First-principles data

We ran LAK on r2SCAN geometries on a Ga atom (bonded to 4 O; to 5 O without the defect; 1.89 Å from the defect) at an O vacancy (charge +2; the missing O was bonded to 1 In, 1 Ga and 1 Zn; nearest metals Ga at 1.9 Å, Zn at 2.0 Å, In at 2.6 Å, Ga at 3.3 Å and Ga at 3.3 Å) in a-In–Ga–Zn–O with cation ratio In:Ga:Zn = 2:1:2 (remark: such values missed their lab check; a learned potential made the glass; includes a lasting rearrangement of the glass) and found that its NQCC C_Q for Ga-71 is 20.8 MHz.

When the reaction O-Ge(OEt)3* + Se(SiMe3)2 → O-Ge(OEt)2(Se(SiMe3))* + SiMe3(OEt) (ligand swap with a co-reactant; following O-H* + Ge(OEt)4 → O-Ge(OEt)3* + EtOH; the grafted Ge is bonded to one O of the surface) on α-cristobalite SiO₂(101) at a hydroxyl coverage of 4.9 nm⁻² (one OH per silanol Si) (simulation cell of area 1.63 nm²) is calculated with r2SCAN+rVV10, the highest occupied level of the slab relative to the vacuum level after the reaction and removal of any gaseous product is -6.08 eV, the energy of the slab's lowest unoccupied state relative to the vacuum level after reaction and removal of any gas-phase product is -1.24 eV and the shift in the cell's dipole toward the vacuum after the step and purge of any gaseous product, referenced to the pre-step surface is 0.50 e Å.

When a complex of In at the Hf position and Ta at the Hf position (InHf–TaHf) in monoclinic HfO₂ (energetically preferred configuration in each charge state) is calculated with HSE (remark: the supercell may bias an open shell's anisotropy; not checked against measurements), the ΔE^f (q = +1, E_F = E_v, hydrostatic, ΔV/V_0 = -1.5%) is -6 meV, the ΔE^f (q = +1, E_F = E_v, hydrostatic, ΔV/V_0 = +1.5%) is -12 meV, the formation enthalpy change of the defect in charge state +1 with -2% equibiaxial strain in the (001) plane, Fermi energy at the valence-band edge is -142 meV, the formation enthalpy change of the defect in charge state +1 with +2% equibiaxial strain in the (001) plane, Fermi energy at the valence-band edge is 42 meV, the ΔE^f (q = +1, E_F = E_v, σ ∥ [100], ε = -1%) is -20 meV and the ΔE^f (q = +1, E_F = E_v, σ ∥ [100], ε = +1%) is 14 meV.

We ran HSE06 on r2SCAN geometries on an O atom (bonded to 1 In and 2 Ga; to 2 In and 2 Ga without the defect; 3.48 Å from the defect) at interstitial H (charge +1; as a hydroxyl; nearest metals Ga at 2.5 Å, In at 2.6 Å, Ga at 2.7 Å, In at 2.9 Å and Ga at 2.9 Å) in amorphous In-Ga-Zn oxide (In:Ga:Zn = 2:3:1) (remark: such values missed their lab check; a learned potential made the glass) and found that its electric quadrupole coupling constant C_Q of the O-17 nucleus is -2.71 MHz.

When an ordered monolayer of the alkene C13H27N (Si-H* + R-CH=CH2 → Si-CH2CH2R*, R = 11-aminoundecyl) on H-passivated Si(111) surface with one H per top-layer Si (molecular coverage 3.91 nm⁻², 2 per periodic cell) is calculated with optB88-vdW on rev-vdW-DF2 geometries (remark: not checked against measurements), the per-molecule reaction energy ΔE_r (from the uncoated surface and gaseous reactant, ΔE_r < 0 favorable) is -2.83 eV.

We ran PBEsol (partly with r2SCAN force constants) + T-matrix and Boltzmann transport on P on Se's site in zinc-blende ZnSe [F-43m] (charge -1, no free-carrier scattering, 1e20 defects/cm³) (remark: the same calculation in r2SCAN missed its lab check on dopants that give free carriers; the defect's scattering is probably a little low) and found that its mean phonon scattering rate at 0.5 THz due solely to defect-induced IFC changes is 0.0019 ns⁻¹, its mean phonon scattering rate at 1 THz due solely to defect-induced IFC changes is 0.071 ns⁻¹, its mean phonon scattering rate at 1.5 THz due solely to defect-induced IFC changes is 2.0 ns⁻¹, its mean phonon scattering rate at 2 THz due solely to defect-induced IFC changes is 17 ns⁻¹ and its mean phonon scattering rate at 3 THz due solely to defect-induced IFC changes is 8.0 ns⁻¹.

When the etch step (*Ge)2SiCl2 → the surface without it + SiCl2(g) (SiCl2 leaving; once the site has reacted with 1 HCl) on (100)-oriented Si₀.₅Ge₀.₅ with a 2×1 surface whose dimer atoms each carry one Cl (at the Si that starts bonded to Cl at 2.05, Cl at 2.07, Ge at 2.40 and Ge at 2.41 Å, whose 2.41 Å bond breaks, whose 2.40 Å bond breaks, 1.22 nm² cell) is calculated with HSE06-D3(BJ)//r2SCAN+rVV10 (remark: includes the strain of a crowded layer; its k-points omit Γ, so the gap may be too wide; one random arrangement of the alloy), the theoretical pre-reaction bandgap of the thin slab with surface states is 1.89 eV, the highest occupied orbital energy of the initial slab on the absolute vacuum scale is -6.59 eV, the position of the slab's lowest empty level prior to reaction, with the vacuum level set to zero is -4.70 eV, the theoretical E_g (thin slab with surface states, after the step, any gaseous product desorbed) is 1.06 eV, the highest occupied energy level of the slab relative to vacuum after the reaction step and removal of any gaseous product is -6.64 eV and the lowest unoccupied energy level of the slab relative to vacuum after the reaction step and removal of any gaseous product is -5.57 eV.

When gaseous TiH2 (name: titanium dihydride) is calculated with G0W0@ωB97X-D3(BJ)//ωB97X-D3(BJ) (remark: not checked against measurements), the binding energy of occupied level 1, counted from the highest, with levels of like energy grouped is 7.7 eV, the binding energy of occupied level 2, counted from the highest, with levels of like energy grouped is 8.7 eV, the binding energy of occupied level 3, counted from the highest, with levels of like energy grouped is 9.6 eV, the binding energy of occupied level 4, counted from the highest, with levels of like energy grouped is 9.6 eV, the binding energy of occupied level 5, counted from the highest, with levels of like energy grouped is 10.6 eV and the binding energy of occupied level 6, counted from the highest, with levels of like energy grouped is 10.8 eV.

We ran PBEsol ΔSCF on r2SCAN+rVV10 geometries on a surface Ga atom (bonded to 3 As, and to N of the adsorbate; 0.2 Å below the adsorbate-free surface's top heavy atom) beside intact adsorbed HfCp(NMe2)3 on clean GaAs(110) surface (coverage 0.74 × 10¹⁴ cm⁻²) (remark: its lab check passed, but had no case like this; its calibration, in a metal, may not carry over) and found that its Ga 2p3/2 core ionization energy (relative to the vacuum level of the surface with no adsorbate, calibrated using one experimental peak) is 1121.54 eV.

We ran r2SCAN on r2SCAN+rVV10 geometries on a surface O atom (bonded to 3 In, and to B of the adsorbate; 0.2 Å above the adsorbate-free surface's top heavy atom) beside reacted BCl3 (split into BCl2 (on O) and Cl (on In)) on bare bixbyite In2O3(111) (coverage 0.56 per nm²) (remark: other products may be lower) and found that its ground-state Bader charge of O is -1.49 e and its Bader charge on O in the core-hole state, including the charge of the hole is -0.91 e.

We ran PBEsol ΔSCF on r2SCAN+rVV10 geometries on an N atom (in C2H7NSi; bonded to 2 C and Si; accepting an H bond from O) of the adsorbed product of the step O-H* + O-SiH(NMe2)2* → (O)2SiH(NMe2)* + HNMe2 (earlier: SiH(NMe2)3 binds at O-H and loses NMe2 as HNMe2) on amorphous InGaZnO₄ with 6.9 OH groups/nm² (coverage 0.86 × 10¹⁴ cm⁻²) (remark: its lab check passed, but had no case like this; one small patch, and a learned potential made the glass; the surface is metastable, as it has a lower form; the product may have lower forms) and found that its N 1s core ionization energy (relative to the vacuum level of the surface with no adsorbate, calibrated using one experimental peak) is 403.20 eV.

When Sc single atom on pristine InSe monolayer, free-standing (where the atom settles on the sheet) is calculated with r2SCAN+rVV10, the Bader charge on the Sc atom is 1.58 e, the Hirshfeld magnetic moment of Sc is 0.33 Bohr magnetons, the net spin moment is 1 Bohr magnetons, the closest Sc–Se distance is 2.58 Å and the closest Sc–In distance is 2.79 Å.

We ran harmonic transition-state theory on rev-vdW-DF2 on the reaction SiF2I2* → SiF2I* + I* on Si-terminated Mo5Si3(110) (remark: this method missed its lab check on barriers) and found that its log10 of the rate constant of the forward reaction in s⁻¹ at 200 °C is 11.2, its log10 of the rate constant of the forward reaction in s⁻¹ at 300 °C is 11.4, its log10 of the rate constant of the forward reaction in s⁻¹ at 400 °C is 11.6, its log10 of the reverse rate constant in s⁻¹ at 300 °C, per site at unit coverages is -4.9 and its log10 of the probability of reaction per surface impingement from the gas at 300 °C is -0.9.

When interstitial O near the interface of Al2O3 on cation-terminated In0.5Ga0.5As(001) (0.7 Å into the In0.5Ga0.5As from interface 2, the lower cation-terminated (001) face of In0.5Ga0.5As against Al2O3, bonded to 1 Al + 1 Ga + 1 In at charge 0, bonded to 1 Al + 1 Ga at charge -2) is calculated with HSE (remark: one site in one model; the defect moves or rebonds away from this site; this method missed its lab check), the Fermi-contact term A_iso for In-115, atom of highest spin density, q = -1 is 6596.6 MHz.

When Cd at the C position (CdC) in trigonal CW₂ [P-31m, no. 162] (energetically preferred site among the inequivalent ones) is calculated with optB86b-vdW on r2SCAN geometries (remark: not checked against measurements), the heat of solution of cadmium (references: bulk Cd, diamond-phase carbon) is 6.95 eV.

We ran r²SCAN on a Zn atom (with a share of the trapped electrons; neighbours O at 1.95, 2.02 and 2.03 Å; nearest metal Ga at 2.53 Å; 1.72 Å from the defect) at an O vacancy (charge 0; the missing O was bonded to 1 Ga and 3 Zn; nearest metals Ga at 1.6 Å, Zn at 1.7 Å, Zn at 1.9 Å, Zn at 2.4 Å and Zn at 3.4 Å) in a-In–Ga–Zn–O with cation ratio In:Ga:Zn = 2:1:3 (remark: not checked against measurements; a learned potential made the glass; with the core hole its sign may differ) and found that its initial-state contribution to the Zn 1s binding energy shift from the average over Zn atoms in the defect-free film is 0.69 eV and its defect-induced initial-state shift in the Zn 1s binding energy of the same atom is 1.03 eV.

We ran HSE on a complex of Sc at the Zr position and an O vacancy (ScZr–VO) in baddeleyite (O₂Zr) (charge +2, spin 1/2, on the O site with 3 Zr at a mean 2.09 Å, about C1 symmetry, nucleus: Sc with 6 O at 2.04 to 2.17 Å, part of the defect, 2.17 Å from the atom with the most spin) (remark: not checked against measurements; the sign means little, as η is near 1) and found that its C_Q(⁴⁵Sc) is -29.7 MHz and its asymmetry parameter of the electric-field-gradient (EFG) tensor is 0.92.

When the reaction Zn(iPr-amd)(C2H5)* → Zn(iPr-amd)* + C2H5* on Co(0001) (iPr-amd: N,N'-diisopropylacetamidinate) is calculated with RPBE//rev-vdW-DF2, the transition-state energy referenced to the vapor-phase reactant is 1.14 eV.

We ran HSE06 ΔSCF on an O atom (bonded to 2 Al at 1.76 to 1.79 Å and 1 Ga at 2.06 Å; 2.5 Å from the defect's centre; 1.1 Å into the amorphous Al2O3 from the interface at the Ga face (0001) of Al0.25Ga0.75N) at an O vacancy (charge +2; 3.0 Å into the amorphous Al2O3 from the interface at the Ga face (0001) of Al0.25Ga0.75N) in a stack of Al₂O₃ layer on the (0001) surface of Al₀.₂₅Ga₀.₇₅N (remark: atoms' shifts narrowly missed their lab check; one small model of the interface; the glass has partly ordered) and found that its O 1s BE shift (reference: mean peak position inside the amorphous Al₂O₃, defect absent) is 0.97 eV.

We ran r2SCAN+rVV10 on a C atom (in C12H30N4W; bonded to N and 3 C; one of 2 alike) of reacted W(NtBu)2(NMe2)2 (split into C10H24N3W (on N and Ta) and C2H6N (on Ta)) on clean, distorted cubic TaN(100) surface (coverage 0.65 × 10¹⁴ cm⁻²) (remark: the thin slab distorts; the surface is metastable, as it has a lower form; other products may be lower) and found that its C–N bond length is 1.48 Å, its smallest bond length d(C–C) is 1.53 Å, its maximum C–C bond length is 1.54 Å and its height h above the top non-H atom of the adsorbate-free slab is 2.7 Å.

When interstitial O near the a-Al₂O₃/a-In₃GaZn₂O₈ interface (2.6 Å deep in a-In₃GaZn₂O₈ from interface 2, 1 O + 1 Zn bonded in charge state +1, 1 Ga + 1 In + 1 Zn bonded in charge state -2) is calculated with HSE (remark: one site in one model; shallow levels aren't counted; its depth differs with its charge), the lowest-formation-energy charge state with the Fermi level at the valence band edge of amorphous In₃GaZn₂O₈ is 1 e and the charge state of lowest formation energy at the conduction band minimum of amorphous In₃GaZn₂O₈ is -2 e.

When the cleavage of the Si–Si bond in the Si cluster model Si(SiH₃)F₂-SiH₃ by aqueous HF₂⁻ (no added explicit waters, c(etchant) = 1 mol dm⁻³, via an associative pathway) is calculated with PBE0-D3(BJ)/SMD//B3LYP-D4 (remark: this method missed its lab check; with so few waters the barrier may be far off), the Gibbs energy of activation at 25 °C taken as the largest increase from the reactants or any preceding minimum is 58.3 kJ/mol and the log10(k_Eyring/s⁻¹) per bond at 25 °C with 1 mol/L etchant is 2.6.

When an F atom (bonded to W; one of 6 alike) of intact adsorbed WF6 on F- and NH-terminated amorphous Si₃N₄ (4.3 and 4.3 per nm², respectively) (coverage 0.86 × 10¹⁴ cm⁻²) is calculated with HSE06 ΔSCF on r2SCAN+rVV10 geometries (remark: its lab check passed, but had no case like this; one small patch, and a learned potential made the glass; the surface is metastable, as it has a lower form; at best metastable, as a reacted form is lower; less sure, as electrons probably drifted into a level that the hole pulls down), the F 1s core ionization energy (relative to the vacuum level of the surface with no adsorbate, calibrated using one experimental peak) is 690.47 eV.

We ran r2SCAN-D4/SMD//B3LYP-D4 on the aqueous cleavage of the In-O bond of In(OH)2(H2O)-OSn(OH)3 (a cluster model of an oxide of In, Ga, Zn or Sn, such as IGZO or ITO) by HF with H3O⁺ (3 extra explicit H2O, [preassociated etchant] = 1 M, via initial coordination of the entering group to the metal) (remark: this method missed its lab check; the change with temperature is unreliable; the metal has fewer neighbors than in many solids, so may react far more easily than its film; the metal may hold too few waters; ωB97M-V's barriers on metals are below measured ones; forms with a further bridge, which can be much lower, were left out) and found that its log10 k (Eyring, per bond, k in s⁻¹, 80 °C, 1 M preassociated etchant) is 6.2.